Simulation summary

Formula & Space group & Theory & Result \\
\hline
TiPt8 & No. 139 & r2SCAN & root-mean-square displacement of Ti along one axis at 0 K 0.042 Å; root-mean-square displacement of Pt along one axis at 0 K 0.028 Å \\
orthorhombic inverse perovskite Ca3SiO & No. 62 & r2SCAN & root-mean-square displacement of Ca along one axis at 0 K 0.054 Å; root-mean-square displacement of Si along one axis at 0 K 0.057 Å; root-mean-square displacement of O along one axis at 0 K 0.057 Å \\
Al4(P2S6)3 & No. 5 & r2SCAN+rVV10 & root-mean-square displacement of Al along one axis at 0 K 0.055 Å; root-mean-square displacement of P along one axis at 0 K 0.046 Å; root-mean-square displacement of S along one axis at 0 K 0.053 Å \\
BaMo3Se3 & No. 176 & r2SCAN & root-mean-square displacement of Ba along one axis at 0 K 0.042 Å; root-mean-square displacement of Mo along one axis at 0 K 0.032 Å; root-mean-square displacement of Se along one axis at 0 K 0.042 Å \\